| compound | method | remark | Al vacancy formation energy [eV] | E<sub>f</sub>(Al_i) [eV] |
|---|---|---|---|---|
| Al self-diffusion along the Σ11 (113)[1-10] symmetric tilt grain boundary in fcc Al | PBEsol | the same calculation in r2SCAN missed its lab check | 0.70 | 1.71 |